First-principles data

With TASK on r2SCAN geometries, we obtain for SiGe (space group F-43m) doped with 3.7×10²⁰ cm⁻³ Sb occupying 1.56% of the Si sublattice (ordered alloy phase, periodic dopants in the neutral charge state, undoped r2SCAN lattice vectors, spin-orbit effects omitted) (remark: the same calculation in HSE06 missed its lab check) a theoretical shift in band-gap energy when the undoped host is given as many electrons, balanced by a uniform positive background charge of -0.013 eV, a conductivity effective mass of the undoped host with an equal electron concentration in jellium of 0.322 m_0 and a bare plasma energy of the jellium-doped host at the same electron density of 1.25 eV.
Calculations on Al-doped ZnO (P63mc, 2.78% of Zn sites substituted, 1.2×10²¹ cm⁻³) (neutral dopants arranged periodically, fixed undoped r2SCAN cell, without spin-orbit interaction) with DFT (r2SCAN) (remark: the same calculation in HSE06 missed its lab check) yield a theoretical shift in band-gap energy when the undoped host is given as many electrons, balanced by a uniform positive background charge of -0.025 eV, an optical band gap widening (undoped host, same electron concentration, jellium background) of 1.335 eV, a conductivity effective mass of the undoped host with an equal electron concentration in jellium of 0.469 m_0 and a bare plasma energy of the jellium-doped host at the same electron density of 1.86 eV.
With LAK on r2SCAN geometries, we obtain for Ge-doped GaN (P63mc, 6.25% of Ga sites substituted, 2.7×10²¹ cm⁻³) (neutral dopants arranged periodically, fixed undoped r2SCAN cell, without spin-orbit interaction) (remark: the same calculation in HSE06 missed its lab check) a theoretical shift in band-gap energy when the undoped host is given as many electrons, balanced by a uniform positive background charge of -0.051 eV, an optical band gap widening (undoped host, same electron concentration, jellium background) of 2.135 eV, a conductivity effective mass of the undoped host with an equal electron concentration in jellium of 0.625 m_0 and a bare plasma energy of the jellium-doped host at the same electron density of 2.46 eV.
With DFT (r2SCAN), we obtain for P63mc 4H-SiC with 2.78% Al occupancy of the Si sublattice (1.3×10²¹ cm⁻³) (neutral dopant in a periodic supercell, hexagonal site with 4 C neighbors, undoped r2SCAN lattice parameters, 3m site symmetry, without SOC) (remark: the same calculation in HSE06 missed its lab check; another form is close in energy, and other methods may prefer it) a theoretical band gap change of the undoped host at the same hole concentration in a jellium background of 0.033 eV, an optical effective mass of the undoped host with the same number of holes in a jellium background of 1.07 m_0 and an unscreened plasma energy of the undoped host at the same hole concentration with a jellium background of 1.31 eV.
Calculations on Ge-doped β-Ga₂O₃ (C2/m, 4.17% of Ga sites substituted, 1.6×10²¹ cm⁻³) (dopants: neutral and periodic, site neighbors: 4 O, lattice: undoped r2SCAN, site symmetry: m, SOC: off) with LAK on r2SCAN geometries (remark: the same calculation in HSE06 missed its lab check; another form is close in energy, and other methods may prefer it) yield a theoretical shift in band-gap energy when the undoped host is given as many electrons, balanced by a uniform positive background charge of -0.009 eV, an optical band gap widening (undoped host, same electron concentration, jellium background) of 1.345 eV, a conductivity effective mass of the undoped host with an equal electron concentration in jellium of 0.482 m_0 and a bare plasma energy of the jellium-doped host at the same electron density of 2.13 eV.
With HSE06 on r2SCAN geometries, we obtain for Ge-doped GaN (P63mc, 2.78% of Ga sites substituted, 1.2×10²¹ cm⁻³) (neutral dopants arranged periodically, fixed undoped r2SCAN cell, without spin-orbit interaction) (remark: this method missed its lab check) a theoretical shift in band-gap energy when the undoped host is given as many electrons, balanced by a uniform positive background charge of -0.132 eV, an optical band gap widening (undoped host, same electron concentration, jellium background) of 1.437 eV, a conductivity effective mass of the undoped host with an equal electron concentration in jellium of 0.436 m_0 and a bare plasma energy of the jellium-doped host at the same electron density of 1.96 eV.
Calculations on Ge:In (Fd-3m, [In] = 2.0×10²⁰ cm⁻³, 0.463% of Ge sites) (non-SOC calculation, ordered array of neutral impurities, host at its undoped r2SCAN lattice constants, conduction band edge defined at L) with LAK on r2SCAN geometries (remark: the same calculation in HSE06 missed its lab check) yield a theoretical band gap change of the undoped host at the same hole concentration in a jellium background of 0.001 eV, an optical gap widening in a charged cell of the undoped host with as many holes and a uniform negative background of 0.282 eV, an optical effective mass of the undoped host with the same number of holes in a jellium background of 0.268 m_0 and an unscreened plasma energy of the undoped host at the same hole concentration with a jellium background of 1.02 eV.
Calculations on 2H-WS₂ (P63/mmc) doped on the W site to V/(V + W) = 12.5% (2.3×10²¹ cm⁻³) (bulk layered host at its undoped r2SCAN+rVV10 lattice constants, regularly spaced neutral dopants, without spin-orbit effects) with r2SCAN on r2SCAN+rVV10 geometries (remark: the same calculation in HSE06 missed its lab check) yield a theoretical band gap change of the undoped host at the same hole concentration in a jellium background of 0.021 eV, an optical effective mass of the undoped host with the same number of holes in a jellium background of 0.862 m_0 and an unscreened plasma energy of the undoped host at the same hole concentration with a jellium background of 1.92 eV.
Calculations on SiGe (space group F-43m) doped with 7.3×10²⁰ cm⁻³ Al occupying 3.12% of the Ge sublattice (ordered alloy phase, periodic dopants in the neutral charge state, undoped r2SCAN lattice vectors, spin-orbit effects omitted) with LAK on r2SCAN geometries (remark: the same calculation in HSE06 missed its lab check) yield a theoretical band gap change of the undoped host at the same hole concentration in a jellium background of 0.015 eV, an optical effective mass of the undoped host with the same number of holes in a jellium background of 0.335 m_0 and an unscreened plasma energy of the undoped host at the same hole concentration with a jellium background of 1.74 eV.
With DFT (r2SCAN), we obtain for Si3Ge (P-4m2) with B on 6.25% of the Ge sites (7.5×10²⁰ cm⁻³) (ordered alloy, periodic array of neutral dopants, at the undoped r2SCAN lattice, no spin-orbit coupling) (remark: the same calculation in HSE06 missed its lab check) a theoretical band gap change of the undoped host at the same hole concentration in a jellium background of 0.016 eV, an optical effective mass of the undoped host with the same number of holes in a jellium background of 0.345 m_0 and an unscreened plasma energy of the undoped host at the same hole concentration with a jellium background of 1.74 eV.
Calculations on ZnO (space group P63mc) with 2.08% Ge occupancy of the Zn sites (8.8×10²⁰ Ge atoms per cm³) (neutral dopants arranged periodically, fixed undoped r2SCAN cell, without spin-orbit interaction) with TASK on r2SCAN geometries (remark: the same calculation in HSE06 missed its lab check) yield a theoretical shift in band-gap energy when the undoped host is given as many electrons, balanced by a uniform positive background charge of -0.093 eV, an optical band gap widening (undoped host, same electron concentration, jellium background) of 1.509 eV, a conductivity effective mass of the undoped host with an equal electron concentration in jellium of 0.503 m_0 and a bare plasma energy of the jellium-doped host at the same electron density of 2.20 eV.
With HSE06 on r2SCAN+rVV10 geometries, we obtain for WS₂ (2H polytype, P63/mmc) containing 7.7×10²⁰ V atoms per cm³ on 4.17% of its W lattice sites (bulk layered host at its undoped r2SCAN+rVV10 lattice constants, regularly spaced neutral dopants, without spin-orbit effects) (remark: this method missed its lab check) a theoretical band gap change of the undoped host at the same hole concentration in a jellium background of -0.039 eV, an optical effective mass of the undoped host with the same number of holes in a jellium background of 0.720 m_0 and an unscreened plasma energy of the undoped host at the same hole concentration with a jellium background of 1.21 eV.
Calculations on gallium-doped 3C-SiC (F-43m) with [Ga_Si] = 7.6×10²⁰ cm⁻³ (1.56% of that sublattice) (neutral dopants arranged periodically, fixed undoped r2SCAN cell, without spin-orbit interaction) with LAK on r2SCAN geometries (remark: the same calculation in HSE06 missed its lab check) yield a theoretical band gap change of the undoped host at the same hole concentration in a jellium background of 0.021 eV, an optical effective mass of the undoped host with the same number of holes in a jellium background of 0.693 m_0 and an unscreened plasma energy of the undoped host at the same hole concentration with a jellium background of 1.23 eV.
With LAK on r2SCAN geometries, we obtain for Si-doped GaN (P63mc, 2.78% of Ga sites substituted, 1.2×10²¹ cm⁻³) (neutral dopants arranged periodically, fixed undoped r2SCAN cell, without spin-orbit interaction) (remark: the same calculation in HSE06 missed its lab check) a theoretical shift in band-gap energy when the undoped host is given as many electrons, balanced by a uniform positive background charge of -0.022 eV, an optical band gap widening (undoped host, same electron concentration, jellium background) of 1.471 eV, a conductivity effective mass of the undoped host with an equal electron concentration in jellium of 0.459 m_0 and a bare plasma energy of the jellium-doped host at the same electron density of 1.91 eV.
With LAK on r2SCAN geometries, we obtain for Hf-doped β-Ga₂O₃ (C2/m, 4.17% of Ga sites substituted, 1.6×10²¹ cm⁻³) (dopants: neutral and periodic, site neighbors: 6 O, lattice: undoped r2SCAN, site symmetry: m, SOC: off) (remark: the same calculation in HSE06 missed its lab check) a theoretical shift in band-gap energy when the undoped host is given as many electrons, balanced by a uniform positive background charge of -0.009 eV, an optical band gap widening (undoped host, same electron concentration, jellium background) of 1.345 eV, a conductivity effective mass of the undoped host with an equal electron concentration in jellium of 0.482 m_0 and a bare plasma energy of the jellium-doped host at the same electron density of 2.13 eV.
With TASK on r2SCAN geometries, we obtain for SiGe (F-43m) with B on 3.7% of the Ge sites (8.7×10²⁰ cm⁻³) (ordered alloy, periodic array of neutral dopants, at the undoped r2SCAN lattice, no spin-orbit coupling) (remark: the same calculation in HSE06 missed its lab check) a theoretical band gap change of the undoped host at the same hole concentration in a jellium background of 0.021 eV, an optical effective mass of the undoped host with the same number of holes in a jellium background of 0.302 m_0 and an unscreened plasma energy of the undoped host at the same hole concentration with a jellium background of 1.99 eV.
With DFT (r2SCAN), we obtain for In₂O₃ (Ia-3) doped on In sites at an atomic ratio Ti/(Ti + In) = 6.25% (1.9×10²¹ cm⁻³) (periodic neutral impurity centers of point group 2, first coordination shell of 6 O, pristine r2SCAN lattice vectors, non-SOC calculation) (remark: the same calculation in HSE06 missed its lab check; another form is close in energy, and other methods may prefer it) a theoretical shift in band-gap energy when the undoped host is given as many electrons, balanced by a uniform positive background charge of -0.041 eV, an optical band gap widening (undoped host, same electron concentration, jellium background) of 1.685 eV, a conductivity effective mass of the undoped host with an equal electron concentration in jellium of 0.462 m_0 and a bare plasma energy of the jellium-doped host at the same electron density of 2.39 eV.
Calculations on S-doped GaN (P63mc, 2.78% of N sites substituted, 1.2×10²¹ cm⁻³) (neutral dopants arranged periodically, fixed undoped r2SCAN cell, without spin-orbit interaction) with LAK on r2SCAN geometries (remark: the same calculation in HSE06 missed its lab check) yield a theoretical shift in band-gap energy when the undoped host is given as many electrons, balanced by a uniform positive background charge of -0.022 eV, an optical band gap widening (undoped host, same electron concentration, jellium background) of 1.471 eV, a conductivity effective mass of the undoped host with an equal electron concentration in jellium of 0.459 m_0 and a bare plasma energy of the jellium-doped host at the same electron density of 1.91 eV.
Calculations on InAs (space group F-43m) doped with 5.6×10²⁰ cm⁻³ S occupying 3.12% of the As sublattice (periodic dopant array, charge state q = 0, cell fixed to the undoped r2SCAN+rVV10 lattice, no SOC) with HSE06 on r2SCAN geometries (remark: this method missed its lab check) yield a theoretical shift in band-gap energy when the undoped host is given as many electrons, balanced by a uniform positive background charge of -0.036 eV.
Calculations on heavily gallium-doped silicon (Fd-3m, 3.12% of sites substituted, 1.5×10²¹ cm⁻³) (neutral dopants arranged periodically, fixed undoped r2SCAN cell, without spin-orbit interaction) with HSE06 on r2SCAN geometries (remark: this method missed its lab check) yield a theoretical band gap change of the undoped host at the same hole concentration in a jellium background of 0.004 eV, an optical effective mass of the undoped host with the same number of holes in a jellium background of 0.393 m_0 and an unscreened plasma energy of the undoped host at the same hole concentration with a jellium background of 2.33 eV.
With TASK on r2SCAN+rVV10 geometries, we obtain for MoTe₂ (2H polytype, P63/mmc) containing 4.1×10²⁰ Nb atoms per cm³ on 3.12% of its Mo lattice sites (bulk layered host at its undoped r2SCAN+rVV10 lattice constants, regularly spaced neutral dopants, without spin-orbit effects) (remark: the same calculation in HSE06 missed its lab check) a theoretical band gap change of the undoped host at the same hole concentration in a jellium background of 0.002 eV.
With DFT (r2SCAN), we obtain for SiGe (F-43m) with Bi on 3.7% of the Ge sites (8.7×10²⁰ cm⁻³) (ordered alloy, periodic array of neutral dopants, at the undoped r2SCAN lattice, no spin-orbit coupling) (remark: the same calculation in HSE06 missed its lab check) a theoretical shift in band-gap energy when the undoped host is given as many electrons, balanced by a uniform positive background charge of -0.010 eV, a conductivity effective mass of the undoped host with an equal electron concentration in jellium of 0.376 m_0 and a bare plasma energy of the jellium-doped host at the same electron density of 1.78 eV.
Calculations on P63mc 4H-SiC with 2.08% As occupancy of the Si sublattice (1.0×10²¹ cm⁻³) (ordered array of neutral impurities on quasi-cubic (k) sites, 4 nearest-neighbor C, pure host's r2SCAN lattice, local symmetry 3m, spin-orbit coupling neglected) with HSE06 on r2SCAN geometries (remark: this method missed its lab check; another form is close in energy, and other methods may prefer it) yield a theoretical shift in band-gap energy when the undoped host is given as many electrons, balanced by a uniform positive background charge of -0.034 eV, a conductivity effective mass of the undoped host with an equal electron concentration in jellium of 0.416 m_0 and a bare plasma energy of the jellium-doped host at the same electron density of 1.83 eV.
With LAK on r2SCAN geometries, we obtain for GaN (space group P63mc) with 1.39% Si occupancy of the Ga sites (6.1×10²⁰ Si atoms per cm³) (neutral dopants arranged periodically, fixed undoped r2SCAN cell, without spin-orbit interaction) (remark: the same calculation in HSE06 missed its lab check) a theoretical shift in band-gap energy when the undoped host is given as many electrons, balanced by a uniform positive background charge of -0.010 eV, an optical band gap widening (undoped host, same electron concentration, jellium background) of 1.041 eV, a conductivity effective mass of the undoped host with an equal electron concentration in jellium of 0.373 m_0 and a bare plasma energy of the jellium-doped host at the same electron density of 1.50 eV.
Calculations on crystalline SiGe (F-43m) containing 6.25 Ga_Ge impurities per hundred Ge sites (1.5×10²¹ cm⁻³) (ordered alloy phase, periodic dopants in the neutral charge state, undoped r2SCAN lattice vectors, spin-orbit effects omitted) with LAK on r2SCAN geometries (remark: the same calculation in HSE06 missed its lab check) yield a theoretical band gap change of the undoped host at the same hole concentration in a jellium background of 0.030 eV, an optical effective mass of the undoped host with the same number of holes in a jellium background of 0.365 m_0 and an unscreened plasma energy of the undoped host at the same hole concentration with a jellium background of 2.35 eV.
With TASK on r2SCAN geometries, we obtain for GaAs (space group F-43m) doped with 8.1×10²⁰ cm⁻³ Si occupying 3.7% of the Ga sublattice (neutral dopants arranged periodically, fixed undoped r2SCAN cell, without spin-orbit interaction) (remark: the same calculation in HSE06 missed its lab check) a theoretical shift in band-gap energy when the undoped host is given as many electrons, balanced by a uniform positive background charge of -0.015 eV.
Calculations on 2H-MoSe2 (P63/mmc) with Re on 12.5% of the Mo sites (2.0×10²¹ cm⁻³) (bulk layered crystal, periodic array of neutral dopants, at the undoped r2SCAN+rVV10 lattice, no spin-orbit coupling) with r2SCAN on r2SCAN+rVV10 geometries (remark: the same calculation in HSE06 missed its lab check) yield a theoretical shift in band-gap energy when the undoped host is given as many electrons, balanced by a uniform positive background charge of -0.010 eV.
With LAK on r2SCAN geometries, we obtain for H-doped InGaZnO₄ (R3m, 1.56% of O sites, 7.7×10²⁰ cm⁻³) (crystal with Ga and Zn in separate layers, periodic array of neutral dopants, site beside 1 Ga and 3 Zn, at the undoped r2SCAN lattice, no spin-orbit coupling) (remark: the same calculation in HSE06 missed its lab check) a theoretical shift in band-gap energy when the undoped host is given as many electrons, balanced by a uniform positive background charge of 0.010 eV, an optical band gap widening (undoped host, same electron concentration, jellium background) of 0.990 eV, a conductivity effective mass of the undoped host with an equal electron concentration in jellium of 0.393 m_0 and a bare plasma energy of the jellium-doped host at the same electron density of 1.64 eV.
With LAK on r2SCAN geometries, we obtain for InP (space group F-43m) doped with 3.1×10²⁰ cm⁻³ Sn occupying 1.56% of the In sublattice (periodic dopant array, charge state q = 0, cell fixed to the undoped r2SCAN+rVV10 lattice, no SOC) (remark: the same calculation in HSE06 missed its lab check) a theoretical shift in band-gap energy when the undoped host is given as many electrons, balanced by a uniform positive background charge of -0.003 eV.
With DFT (r2SCAN), we obtain for Si₃Ge (space group P-4m2) in which Al replaces 2.08% of the Si atoms (7.5×10²⁰ cm⁻³) (ordered alloy, periodic array of neutral dopants, site beside 2 Si and 2 Ge, at the undoped r2SCAN lattice, site symmetry mm2, no spin-orbit coupling) (remark: the same calculation in HSE06 missed its lab check; another form is close in energy, and other methods may prefer it) a theoretical band gap change of the undoped host at the same hole concentration in a jellium background of 0.016 eV, an optical effective mass of the undoped host with the same number of holes in a jellium background of 0.345 m_0 and an unscreened plasma energy of the undoped host at the same hole concentration with a jellium background of 1.74 eV.
With TASK on r2SCAN geometries, we obtain for Si:Al (Fd-3m, [Al] = 2.3×10²⁰ cm⁻³, 0.463% of Si sites) (neutral dopants arranged periodically, fixed undoped r2SCAN cell, without spin-orbit interaction) (remark: the same calculation in HSE06 missed its lab check) a theoretical band gap change of the undoped host at the same hole concentration in a jellium background of 0.005 eV, an optical effective mass of the undoped host with the same number of holes in a jellium background of 0.305 m_0 and an unscreened plasma energy of the undoped host at the same hole concentration with a jellium background of 1.02 eV.
With LAK on r2SCAN geometries, we obtain for GaN (space group P63mc) with 2.08% Si occupancy of the Ga sites (9.2×10²⁰ Si atoms per cm³) (neutral dopants arranged periodically, fixed undoped r2SCAN cell, without spin-orbit interaction) (remark: the same calculation in HSE06 missed its lab check) a theoretical shift in band-gap energy when the undoped host is given as many electrons, balanced by a uniform positive background charge of -0.016 eV, an optical band gap widening (undoped host, same electron concentration, jellium background) of 1.277 eV, a conductivity effective mass of the undoped host with an equal electron concentration in jellium of 0.419 m_0 and a bare plasma energy of the jellium-doped host at the same electron density of 1.74 eV.